First-principles data

Formula, Symmetry, Method, Remark, Formation energy referenced to the P1 phases of GaSH and GaTeH [meV atom⁻¹]
Ga2TeSH2, P1, HISS, doubtful: it includes the strain energy of another functional's geometry, 28.18